{"formula": "NbV", "sg": "Cmmm", "case": "(010) surface, 18.6 Å film", "xc": "PW91", "work function φ [eV]": 4.52}
{"formula": "alpha-HGaO2(010) surface", "sg": "Pnma, No. 62", "case": "film thickness 4.5 Å", "xc": "DFT (PBEsol)", "ionization energy [eV]": 8.42}
{"formula": "niobium molybdenum sulfide NbMoS4", "sg": "Cm, No. 8", "xc": "PBE+D3(BJ)", "average volume per atom [Å^3/atom]": 17.6}
{"formula": "intermetallic Fe3Co(010) surface", "sg": "Cmmm, No. 65", "case": "film thickness 8.1 Å", "xc": "DFT (PBE)", "surface energy [J m-2]": 2.37}
{"formula": "β-GaS", "case": "freestanding sheet, 2 monolayers", "xc": "HSE06@PBE", "electron affinity (EA) [eV]": 3.63}
{"formula": "NbSiC2", "case": "(11-20) film, about 8 Å thick, with W for the outermost Nb", "xc": "DFT (PBE)", "work function φ [eV]": 4.61}
{"formula": "AlBN2(010) surface", "sg": "Cm, No. 8", "case": "film thickness 8.2 Å", "xc": "DFT (PBEsol)", "remark": "doubtful: it includes the strain energy of another functional's geometry", "surface energy [J m-2]": 1.48}
{"formula": "Al4BP5", "sg": "Cm, No. 8", "xc": "SevenNet-0 (machine-learned potential)", "bulk modulus K [GPa]": 98}
{"formula": "Ge3Si2C", "sg": "Imm2", "case": "(100) surface, 7.2 Å film", "xc": "DFT (PBEsol)", "electronic density of states near the Fermi level (within about 0.2 eV) [states/eV per atom]": 0.206}
{"formula": "SnSi5C2", "sg": "Cm", "xc": "PET-OMAD-S (machine-learned potential)", "bulk modulus K [GPa]": 112}
{"formula": "Pb3STe2(100) surface", "sg": "I4/mmm, No. 139", "case": "film thickness 6.7 Å", "xc": "r2SCAN meta-GGA", "remark": "doubtful: it includes the strain energy of another functional's geometry", "surface energy [J m-2]": 0.44}
{"formula": "hafnium zirconium nitride HfZr4N5", "sg": "R-3m, No. 166", "case": "N-site B (BN) (site 3 of 3), 5% B doping", "xc": "DFT (PBEsol)", "cell length a [Å]": 3.219, "lattice constant c [Å]": 39.54, "mean dopant-site bond length (CN = 6) [Å]": 2.289, "relative change in mean atomic volume [%]": 0.952}
{"formula": "Al5NP4(100) surface", "sg": "Imm2, No. 44", "case": "film thickness 7.5 Å", "xc": "DFT-LDA", "remark": "doubtful: it includes the strain energy of another functional's geometry", "surface energy [J m-2]": 0.97}
{"formula": "SnSi4C2Ge3", "sg": "Cm, No. 8", "xc": "r2SCAN meta-GGA", "electronic density of states near the Fermi level (within about 0.2 eV) [states/eV per atom]": 0.054}
{"formula": "titanium nickel silicide TiNiSi2", "sg": "Pmmn, No. 59", "case": "(100) surface plane, film thickness 7.7 Å", "xc": "DFT-LDA", "remark": "doubtful: it includes the strain energy of another functional's geometry", "surface energy [J m-2]": 1.63}
{"formula": "Ge5SnSiC5", "sg": "Pm", "xc": "r2SCAN meta-GGA", "average volume per atom [Å^3/atom]": 14.1}
{"formula": "lead tin selenide Pb4SnSe5", "sg": "I4/mmm, No. 139", "case": "(100) surface plane, film thickness 8.5 Å", "xc": "PET-OMAD-S (machine-learned potential)", "surface energy [J m-2]": 0.33}
{"formula": "tantalum niobium nitride TaNb2N3", "sg": "P-6m2, No. 187", "case": "Ta-site vanadium, 1 in every 4 substituted", "xc": "DFT-LDA", "remark": "doubtful: it includes the strain energy of another functional's geometry", "substitution energy [eV]": 0.27}
{"formula": "In6As5P", "sg": "Cm", "xc": "PET-OMat-S (machine-learned potential)", "bulk modulus K [GPa]": 49}
{"formula": "β-GaSe", "sg": "P63/mmc", "case": "Zn substituting for Ga, 1 in 16", "xc": "DFT-LDA", "remark": "doubtful", "total spin moment per cell [μ_B]": 0.268, "maximum local spin moment [μ_B]": 0.035}
{"formula": "titanium silicide TiSi", "case": "(100)-oriented film, t ≈ 11 Å, outermost Ti atoms replaced with Hf", "xc": "DFT (PBE)", "remark": "doubtful", "electronic density of states near the Fermi level (within about 0.2 eV) [states/eV per atom]": 0.564}
{"formula": "rock-salt RbH", "sg": "Fm-3m", "experimental value": "formation enthalpy -13 kcal/mol (rock-salt)", "xc": "DFT-LDA", "E_form [eV per atom]": -0.40}
{"formula": "K2ReICl5", "sg": "I4mm, No. 107", "xc": "AM05", "total magnetic moment per atom [μB per atom]": 0.33}
{"formula": "intermetallic ScTaAl2(100) surface", "sg": "Pmn2_1, No. 31", "case": "film thickness 7.6 Å", "xc": "BLYP", "work function φ [eV]": 3.14}